DFT results

Within r2SCAN meta-GGA, Na4Li5B3O9 (C2/c) is found to have a centroid of the Na-projected phonon DOS of 186 cm-1, a centroid of the Li-projected phonon DOS of 450 cm-1, a centroid of the B-projected phonon DOS of 899 cm-1 and a centroid of the O-projected phonon DOS of 460 cm-1.
Within r2SCAN meta-GGA, RbZn4As3 (P4/mmm) is found to have a centroid of the Rb-projected phonon DOS of 63 cm-1, a centroid of the Zn-projected phonon DOS of 122 cm-1 and a centroid of the As-projected phonon DOS of 143 cm-1.
Within r2SCAN+rVV10, SrP (P-62m) is found to have a centroid of the Sr-projected phonon DOS of 121 cm-1 and a centroid of the P-projected phonon DOS of 227 cm-1.
defect chalcopyrite Al2HgSe4 was studied in r2SCAN meta-GGA, where its centroid of the Hg-projected phonon DOS equals 60 cm-1, its centroid of the Al-projected phonon DOS equals 309 cm-1 and its centroid of the Se-projected phonon DOS equals 147 cm-1.
Sn2Na4Si3O12 (R-3c) was studied in r2SCAN meta-GGA, where its centroid of the Na-projected phonon DOS equals 166 cm-1, its centroid of the Sn-projected phonon DOS equals 222 cm-1, its centroid of the Si-projected phonon DOS equals 599 cm-1 and its centroid of the O-projected phonon DOS equals 474 cm-1.
Within r2SCAN+U, monoclinic MnZnLa2O6 is found to have a centroid of the La-projected phonon DOS of 129 cm-1, a centroid of the Zn-projected phonon DOS of 191 cm-1, a centroid of the Mn-projected phonon DOS of 346 cm-1 and a centroid of the O-projected phonon DOS of 393 cm-1.
Within r2SCAN meta-GGA, Pd2AgS3 (P-3m1) is found to have a centroid of the Ag-projected phonon DOS of 77 cm-1, a centroid of the Pd-projected phonon DOS of 167 cm-1 and a centroid of the S-projected phonon DOS of 262 cm-1.
Sr2IrO8H8 (P2_1/c) was studied in r2SCAN meta-GGA, where its centroid of the Sr-projected phonon DOS equals 131 cm-1, its centroid of the Ir-projected phonon DOS equals 178 cm-1, its centroid of the O-projected phonon DOS equals 403 cm-1 and its centroid of the H-projected phonon DOS equals 1673 cm-1.
AgSbS (Pnma) was studied in r2SCAN+rVV10, where its mean phonon frequency equals 142 cm-1, its ΘD from the first moment of the phonon DOS equals 272 K, its largest frequency gap in the phonon band structure equals 69 cm-1, its zero-point energy (ZPE) equals 26.3 meV atom⁻¹ and its gravimetric heat capacity at constant volume (298 K) equals 0.271 J/(g K).
Within r2SCAN meta-GGA, NbO2 (C2) is found to have a mean phonon frequency of 360 cm-1, a ΘD from the first moment of the phonon DOS of 690 K, a largest frequency gap in the phonon band structure of 51 cm-1, a zero-point energy (ZPE) of 66.9 meV atom⁻¹ and a gravimetric heat capacity at constant volume (298 K) of 0.458 J/(g K). When NbO2 (low-temperature phase (distorted rutile), I41/a) is measured, the Debye temperature is 596 K (from elastic constants).
Within r2SCAN meta-GGA, Cs2LiLaB2O6 (Pbcm) is found to have a centroid of the Cs-projected phonon DOS of 70 cm-1, a centroid of the Li-projected phonon DOS of 442 cm-1, a centroid of the La-projected phonon DOS of 133 cm-1, a centroid of the B-projected phonon DOS of 893 cm-1 and a centroid of the O-projected phonon DOS of 433 cm-1.
Within r2SCAN meta-GGA, Cu2Ba2O3 (C2/m) is found to have a centroid of the Ba-projected phonon DOS of 96 cm-1, a centroid of the Cu-projected phonon DOS of 173 cm-1 and a centroid of the O-projected phonon DOS of 352 cm-1.
Within r2SCAN meta-GGA, L12 Mn3Ge is found to have a centroid of the Mn-projected phonon DOS of 192 cm-1 and a centroid of the Ge-projected phonon DOS of 161 cm-1.
Au4Cr (I4/m) was studied in r2SCAN meta-GGA, where its centroid of the Cr-projected phonon DOS equals 165 cm-1 and its centroid of the Au-projected phonon DOS equals 89 cm-1.
Within r2SCAN+U, UCr2O6 (P-31m) is found to have a centroid of the Cr-projected phonon DOS of 311 cm-1, a centroid of the U-projected phonon DOS of 162 cm-1 and a centroid of the O-projected phonon DOS of 430 cm-1.
Cs2S2O3·H2O (C2/m) was studied in r2SCAN meta-GGA, where its centroid of the Cs-projected phonon DOS equals 60 cm-1, its centroid of the H-projected phonon DOS equals 1642 cm-1, its centroid of the S-projected phonon DOS equals 417 cm-1 and its centroid of the O-projected phonon DOS equals 425 cm-1.